{"compound": "BiSeI (bismuth selenide iodide)", "space_group": "P2_1/m", "method": "PET-OMat-S+D3(BJ) (machine-learned potential)", "bulk modulus K [GPa]": 17}
{"compound": "Cu2Bi6SiGeSe14", "space_group": "P3", "method": "MACE-MPA-0 (machine-learned potential)", "bulk modulus K [GPa]": 22}
{"compound": "IrFe2", "space_group": "Cmcm", "method": "PET-OMat-S (machine-learned potential)", "remark": "not the ground state", "bulk modulus K [GPa]": 135}
{"compound": "CaLiNaBr4", "space_group": "Cm", "method": "PET-OMat-S (machine-learned potential)", "bulk modulus K [GPa]": 11}
{"compound": "Pt3Ag5", "space_group": "P4/mmm", "method": "PET-OMAD-S (machine-learned potential)", "bulk modulus K [GPa]": 151}
{"compound": "Cu2AgPt", "space_group": "R-3m", "method": "PBEsol", "bulk modulus K [GPa]": 177}
{"compound": "TiScSrBaO6", "space_group": "F-43m", "method": "r²SCAN", "bulk modulus K [GPa]": 155}
{"compound": "Ni12Co5FeMn2", "space_group": "Pm", "method": "MEAM (force field)", "bulk modulus K [GPa]": 192}